Au2C (gold carbide) (P4_2/mnm, No. 136); PBEsol; V/N 15.2 Å³/atom
Zn2HfSnO6 (zinc hafnium tin oxide) (R3, No. 146), +1.2% (11-20) biaxial strain; PBEsol; V/N 11.5 Å³/atom
InGaPSb (Pmm2); PBE; lattice parameter a 4.253 angstrom; lattice parameter b 4.313 angstrom; unit-cell parameter c 6.130 angstrom; density ρ 4.981 g/cm3; average distance from each atom to its closest neighbor 2.559 angstrom
alpha-silicon nitride, -0.75% (0001) biaxial strain; GFN1-xTB (tight binding); E_strained − E_unstrained 1.424 meV per atom; half-trace of the in-plane stress tensor (compression negative) -2.637 GPa
intermetallic LiAlPtSn (F-43m, No. 216); PBEsol; calculated energy gap 0.00 eV
Zr3HfSi4Se4 (I4mm, No. 107); MACE-MPA-0 (machine-learned potential) (remark: doubtful: it relaxed to a cell whose proportions differ from the given one's by over 8%; without LO-TO splitting); ω_max(Γ) 299 cm⁻¹
YAlN2 (yttrium aluminum nitride) (P4/mmm, No. 123); PBEsol; elastic tensor component C13 101.7 GPa; elastic tensor component C33 364.2 GPa; elastic tensor component C44 147.3 GPa
Li5TaO5 (C2/m), +1.6% uniaxial strain along [100]; PBEsol; V/N 10.0 Å³/atom